{"formula": "beryllium vanadium oxide BeV4O9", "sg": "P4/n, #85", "xc": "r2SCANh", "net magnetic moment [μB per atom]": 0.00}
{"formula": "Al2GeO5 (10-1) surface", "sg": "C2/c, #15", "xc": "r²SCAN", "ionization potential [eV]": 7.33}